formula	space group	system	method	remark	result
alpha-bismuth(III) selenide	-	uniaxially strained by -1% along [112̄0]	PET-OMat-S+D3(BJ) (machine-learned potential)	-	ΔE vs. the undeformed cell 0.398 meV/atom; uniaxial stress σ (positive in tension) -0.474 GPa
ordered TlBr₀.₈I₀.₂	C2/m, monoclinic	+1.5% (001) biaxial strain	PET-OMAD-S (machine-learned potential)	-	ΔE vs. the undeformed cell 0.998 meV/atom; average in-plane stress (tensile positive) 0.286 GPa
GaIn₇P₅Sb₃	R3m, rhombohedral	+1.5% (0001) biaxial strain, out-of-plane dimension fixed	MACE-MPA-0+D3(BJ) (machine-learned potential)	-	ΔE vs. the undeformed cell 5.279 meV/atom; average in-plane stress (tensile positive) 1.931 GPa
ZnHg₃S₂Se₂	P3m1, trigonal	ε = +1% along [11̄00], all other strain components zero	r²SCAN	-	ΔE vs. the undeformed cell 0.514 meV/atom; uniaxial stress σ (positive in tension) 0.703 GPa
SrBa₃Ge₂O₆	P3̄m1, trigonal	+2% (101̄0) biaxial strain	PET-OMat-S (machine-learned potential)	-	ΔE vs. the undeformed cell 3.367 meV/atom; average in-plane stress (tensile positive) 1.682 GPa
zinc metasilicate	Ibam, orthorhombic	uniaxially strained by +2% along [001]	PBEsol	-	ΔE vs. the undeformed cell 3.102 meV/atom; uniaxial stress σ (positive in tension) 3.599 GPa
Ni₅IrTaTi	Pmm2, orthorhombic	-1.5% (010) biaxial strain	PBEsol	-	ΔE vs. the undeformed cell 7.013 meV/atom; average in-plane stress (tensile positive) -6.356 GPa
Nb₁₃LiO₃₃	C2/m, monoclinic	+1.5% shear, axes [100] and [010]	PET-OMat-S+D3(BJ) (machine-learned potential)	doubtful: the cells may differ in a second way, such as a distortion that only some of them made, so their differences needn't come from the stated change	ΔE vs. the undeformed cell 0.118 meV/atom